{"compound": "LiCuGa2Se2S2", "space_group": "C2", "method": "HSEsol", "longitudinal speed of sound in a polycrystal [km/s]": 4.744, "transverse speed of sound in a polycrystal [km/s]": 2.538, "elastic Debye temperature [K]": 309.5}
{"compound": "AgBS2", "space_group": "I-42d", "method": "mTASK", "mean electron effective mass [m_e]": 0.36}
{"compound": "In2Ga3As2Sb3", "space_group": "R3m", "method": "PET-OMAD-S (machine-learned potential)", "shear modulus (Hill average) [GPa]": 24.24, "Young's modulus (Hill average) [GPa]": 62.29, "elastic constant C11 [GPa]": 82.63, "elastic constant C12 [GPa]": 30.36, "elastic constant C13 [GPa]": 28.11, "elastic constant C33 [GPa]": 96.79}
{"compound": "mercury iodide HgI3", "space_group": "C2", "method": "HSE06", "remark": "doubtful: it relaxed to a cell whose proportions differ from the given one's by over 8%", "volume [Å³/atom]": 51.4}